With HSE06-D3(BJ)//r²SCAN+rVV10, we obtain for the reaction Zr* + 4 F* + iPrOH(g) → Zr vacancy + ZrF3(OiPr)(g) + HF(g) at a top Zr atom (originally bonded to 6 F) on β-ZrF4 (100) surface (surface unit cell of 1.54 nm²) (remark: r2SCAN+rVV10 missed its lab check on which materials etch) a ΔE_rxn per atom removed (overall reaction) of 3.38 eV.

Calculations on the reaction Al* + 3 F* + Hacnac(g) → Al vacancy + AlF2(acnac)(g) + HF(g) (acnac = 4-iminopent-2-en-2-olate) at a top Al atom (originally bonded to 6 F) on sixfold-coordinated site on the α-AlF3 (01-12) surface (surface unit cell of 1.92 nm²) with HSE06-D3(BJ)//r²SCAN+rVV10 (remark: r2SCAN+rVV10 missed its lab check on which materials etch) yield a ΔE_rxn per atom removed (overall reaction) of 4.21 eV.

Calculations on the reaction Sc* + 3 F* + 2 Ga(NMe2)3(g) → Sc vacancy + ScF(NMe2)2(g) + 2 GaF(NMe2)2(g) at a top Sc atom (originally bonded to 6 F) on ScF3(100) at its sixfold site (1.62 nm² cell) with ωB97M-V//r²SCAN+rVV10 (remark: r2SCAN+rVV10 missed its lab check on which materials etch; includes a rearrangement of the surface; the vacancy's form may be peculiar to r2SCAN+rVV10) yield a ΔE_rxn per atom removed (overall reaction) of 5.84 eV.

Calculations on the reaction Mg* + 2 HCl(g) + NMe3(g) → Mg vacancy holding 2 H + MgCl2(NMe3)(g) at a top Mg atom (originally bonded to 5 O) on bare MgO(100) surface (surface unit cell of 1.41 nm²) with RPBE//r²SCAN+rVV10 (remark: not checked against measurements) yield a ΔE_rxn per atom removed (overall reaction) of -0.17 eV.

Calculations on the reaction Sn* + 4 F* + 2 CH3CN(g) → Sn vacancy + SnF4(CH3CN)2(g) at a top Sn atom (originally bonded to 5 O and 1 F) on surface-fluorinated rutile-type SnO2(110) with an areal F density of 9.3 nm⁻² (surface unit cell of 1.29 nm²) with HSE06-D3(BJ)//r²SCAN+rVV10 (remark: not checked against measurements; sensitive to the slab's thickness) yield a ΔE_rxn per atom removed (overall reaction) of 4.48 eV.

Calculations on the reaction La* + 3 Cl* + 2 SMe2(g) → La vacancy + LaCl3(SMe2)2(g) at a top La atom (originally bonded to 8 Cl) on LaCl3(10-10) slab (surface unit cell of 1.96 nm²) with r²SCAN+rVV10 (remark: not checked against measurements) yield a ΔE_rxn per atom removed (overall reaction) of 2.92 eV.

With r²SCAN+rVV10, we obtain for the reaction Zn* + 2 F* + 2 SiBr4(g) → ZnBr2(g) + 2 SiFBr3(g) at the added Zn atom (originally bonded to 5 F) on ZnF2(110) with one added ZnF2 unit (1.65 nm² cell) (remark: this method missed its lab check on which materials etch) a ΔE_rxn per atom removed (overall reaction) of -0.19 eV.

Calculations on the etch reaction CuCl2(s) + PEt3(g) → CuCl2(PEt3)(g) of CuCl2 in its bulk form (C2/m) with r²SCAN+rVV10 yield a ΔE_rxn per atom removed (overall reaction) of -0.09 eV.

Calculations on the reaction Sr* + 2 F* + 2 SiBr4(g) → Sr vacancy + SrBr2(g) + 2 SiFBr3(g) at a top Sr atom (originally bonded to 7 F) on SrF2(111) slab (surface unit cell of 1.29 nm²) with HSE06-D3(BJ)//r²SCAN+rVV10 (remark: r2SCAN+rVV10 missed its lab check on which materials etch) yield a ΔE_rxn per atom removed (overall reaction) of 4.88 eV.

With HSE06-D3(BJ)//r²SCAN+rVV10, we obtain for the etch reaction CrF3(s) + 3 CH4(g) → Cr(CH3)3(g) + 3 HF(g) of CrF3 in its bulk form (R-3c) (remark: only r2SCAN+rVV10 has a lab check's verdict) a ΔE_rxn per atom removed (overall reaction) of 8.16 eV.

With RPBE//r²SCAN+rVV10, we obtain for the reaction Co* + 2 HCl(g) + CO(g) → Co vacancy holding 2 H + CoCl2(CO)(g) at a top Co atom (originally bonded to 5 O) on bare CoO(100) surface (surface unit cell of 1.42 nm²) (remark: not checked against measurements; a structure isn't fully relaxed; another spin state is close in energy) a ΔE_rxn per atom removed (overall reaction) of -1.49 eV.

Calculations on the reaction Cu* + Cl* + HI(g) → Cu vacancy + CuI(g) + HCl(g) at a top Cu atom (originally bonded to 3 Cl) on CuCl(110) slab (surface unit cell of 1.60 nm²) with rev-vdW-DF2//r²SCAN+rVV10 (remark: r2SCAN+rVV10 missed its lab check on which materials etch; the whole slab distorted, so it may not be the real surface) yield a ΔE_rxn per atom removed (overall reaction) of 2.14 eV.

With RPBE//r²SCAN+rVV10, we obtain for the reaction Hf* + 4 F* + 2 HCl(g) → Hf vacancy + HfF2Cl2(g) + 2 HF(g) at a top Hf atom (originally bonded to 6 F) on HfF4(-111) slab (surface unit cell of 1.78 nm²) (remark: r2SCAN+rVV10 missed its lab check on which materials etch) a ΔE_rxn per atom removed (overall reaction) of 1.59 eV.

With r²SCAN+rVV10, we obtain for the etch reaction MgCl2(s) + 2 Hdmae(g) → Mg(dmae)2(g) + 2 HCl(g) (dmae = 2-dimethylaminoethoxide) of MgCl2 in its bulk form (R-3m) a ΔE_rxn per atom removed (overall reaction) of 2.96 eV.

Calculations on the reaction Pd* + 2 Cl* + 2 CH3CN(g) → Pd vacancy + PdCl2(CH3CN)2(g) at a top Pd atom (originally bonded to 4 Cl) on α-PdCl2(110) slab (surface unit cell of 1.55 nm²) with r²SCAN+rVV10 (remark: not checked against measurements) yield a ΔE_rxn per atom removed (overall reaction) of 2.39 eV.

Calculations on the etch reaction 1/2 Ga2O3(s) + 3 HCl(g) + 2 THF(g) → GaCl3(THF)2(g) + 1.5 H2O(g) of Ga2O3 in its bulk form (C2/m) with ωB97M-V//r²SCAN+rVV10 (remark: only r2SCAN+rVV10 has a lab check's verdict) yield a ΔE_rxn per atom removed (overall reaction) of -1.78 eV.